r2SCAN+rVV10 predicts that CuBr2·4H2O [P2_1/c, No. 14] has a 11 component of the elastic stiffness tensor in Voigt notation of 34.0 GPa, a 12 component of the elastic stiffness tensor in Voigt notation of 16.8 GPa, a 13 component of the elastic stiffness tensor in Voigt notation of 16.9 GPa, a 22 component of the elastic stiffness tensor in Voigt notation of 40.2 GPa, a 23 component of the elastic stiffness tensor in Voigt notation of 15.5 GPa and a 33 component of the elastic stiffness tensor in Voigt notation of 33.4 GPa. DFT (r2SCAN) predicts that Sr2ZnNpS5 [Cmc2_1, No. 36] has an energy above hull (E_hull) of 17 meV per atom, a cohesion energy of 4.62 eV atom⁻¹, a mass per unit volume of 4.88 g cm⁻³ and a SOC-corrected formation energy of -1.930 eV atom⁻¹. DFT (r2SCAN) predicts that PuOs2 [P63/mmc] has an interband imaginary permittivity ε″ at 0.5 eV of 70, an interband imaginary permittivity ε″ at 0.75 eV of 67, an interband imaginary permittivity ε″ at 1 eV of 65, an interband imaginary permittivity ε″ at 1.25 eV of 58, an interband imaginary permittivity ε″ at 1.5 eV of 47 and an interband imaginary permittivity ε″ at 2 eV of 34. DFT (r2SCAN) gives TiCoPd [C2/m] a DOS(EF) of 0.67 per eV per atom. hybrid DFT (HSE06) predicts that SrMn(SO4)2 [R-3, No. 148] has a calculated min. direct gap of 6.68 eV. DFT (r2SCAN) gives Sr2Zn4GaSi3 [P-4m2] a n(Zn 3d) per atom summed over filled states of 9.9, an occupied Zn 3d band centre relative to EF of -7.74 eV, a n(Ga 4s) per atom summed over filled states of 1.5, an occupied Ga 4s band centre relative to EF of -6.15 eV, a n(Ga 4p) per atom summed over filled states of 2.8 and an occupied Ga 4p band centre relative to EF of -3.12 eV. DFT (r2SCAN) predicts that YNi2Sb [P63/mmc] has a Bader volume averaged over Y sites of 14.7 Å³, a Bader volume averaged over Ni sites of 15.8 Å³ and a Bader volume averaged over Sb sites of 23.6 Å³. r2SCAN+U+rVV10 predicts that MnHfBr6 [P-31c, No. 163] has a principal component of the electric field gradient at the manganese site of 0.129 ×10²¹ V/m², an asymmetry parameter η of the Mn EFG tensor of 0.00, a magnitude of e²qQ/h at the Mn site of 1.03 MHz, a highest pure quadrupole resonance frequency of manganese of 0.309 MHz, a principal component of the electric field gradient at the hafnium site of -0.69 ×10²¹ V/m² and an asymmetry parameter η of the Hf EFG tensor of 0.00. r2SCAN+U gives SrMn3O(PO4)3 [P2_1/m, No. 11] a principal component of the electric field gradient at the strontium site of -5.59 ×10²¹ V/m², an asymmetry parameter η of the Sr EFG tensor of 0.44, a magnitude of e²qQ/h at the Sr site of 41.2 MHz and a highest pure quadrupole resonance frequency of strontium of 6.76 MHz. DFT (r2SCAN) gives Cs3CaZn2F9 [P-3m1, No. 164] an energy above hull (E_hull) of 27 meV per atom, a cohesion energy of 4.09 eV atom⁻¹ and a mass per unit volume of 5.12 g cm⁻³. r2SCAN+U predicts that Y4Ni3FeO12 [P-1] has a ρλ along the worst axis of 87.6 ×10⁻¹⁶ Ω m² and a spin polarization P of the electric current of 100 %. DFT (r2SCAN) gives KSb2O4(PO4) [C2/c, No. 15] an energy separation between the two highest valence bands of 0.00 eV. DFT (r2SCAN) predicts that Gd3Ni2 [C2/m, No. 12] has an unscreened free-electron (Drude) plasma energy of 2.62 eV, a smallest principal value of unscreened ħω_p of 2.17 eV, a position of the lowest plasmon resonance of 12.85 eV, a quasi-static Q_LSPR (−ε1/ε2) at 633 nm of 0.12, a solar-weighted absorptance of an optically thick sample of 43 % and a VLT (10 nm film) of 26 %. DFT (r2SCAN) predicts that Y2HfInN [P4/mmm] has an average imaginary part of the interband relative permittivity (800–2500 nm) of 12. r2SCAN+rVV10 gives C8H18N2O9 [P2/c, No. 13] an average QTAIM charge of C of 0.92 e, an average QTAIM charge of H of 0.35 e, an average QTAIM charge of O of -1.26 e and an average QTAIM charge of N of -1.16 e. r2SCAN+rVV10 predicts that K3NdPm2Te6 [C2/m, No. 12] has a Pm–Te nearest-neighbor distance of 3.17 Å, a Nd–Te nearest-neighbor distance of 3.18 Å and a K–Te nearest-neighbor distance of 3.48 Å. DFT (r2SCAN) predicts that Mg2RhAg2 [Cmmm, No. 65] has an average volume per atom of 17.1 Å³/atom. r2SCAN+rVV10 predicts that LaCu2Sb2O4Te2 [I4/mmm, No. 139] has a Fermi-level DOS projected onto La 5d orbitals (per eV per La atom) of 0.015, a Fermi-level DOS projected onto La 4f orbitals (per eV per La atom) of 0.003, a Fermi-level DOS projected onto Cu 3d orbitals (per eV per Cu atom) of 0.22, a Fermi-level DOS projected onto Sb 5s orbitals (per eV per Sb atom) of 0.032, a Fermi-level DOS projected onto Sb 5p orbitals (per eV per Sb atom) of 0.080 and a Fermi-level DOS projected onto O 2p orbitals (per eV per O atom) of 0.019. DFT (r2SCAN) gives TlGeBrF6 [P1] a Ge–F nearest-neighbor distance of 1.73 Å, a Tl–F nearest-neighbor distance of 2.26 Å and a Tl–Br nearest-neighbor distance of 2.63 Å. r2SCAN+rVV10 shifted to the HSE06 gap predicts that TlHg6Se4Br5 [I4/m] has a long-wavelength refractive index of 2.46, an ε_inf of 6.06, a real refractive index (589 nm) of 2.64, a birefringence Δn at long wavelengths of 0.019, a Δn at 589 nm of 0.027 and a constringence of 10. DFT (r2SCAN) predicts that Sc4RuPd [P4/mmm] has a Fermi-level DOS projected onto Sc 3d orbitals (per eV per Sc atom) of 0.87, a Fermi-level DOS projected onto Ru 4d orbitals (per eV per Ru atom) of 0.29 and a Fermi-level DOS projected onto Pd 4d orbitals (per eV per Pd atom) of 0.19. r2SCAN+rVV10 predicts that RbMgScSe3 [P2_1/m, No. 11] has a Bader volume averaged over Rb sites of 28.5 Å³, a Bader volume averaged over Mg sites of 6.1 Å³, a Bader volume averaged over Sc sites of 11.2 Å³ and a Bader volume averaged over Se sites of 39.8 Å³. DFT (r2SCAN) gives Ca2Cu [C2/m] a nearest-neighbour Cu–Cu distance of 2.46 Å and a Ca–Cu nearest-neighbor distance of 2.99 Å. DFT (r2SCAN) gives VCr2Ge [P4_2/mmc, No. 131] an E_form of -0.13 eV atom⁻¹.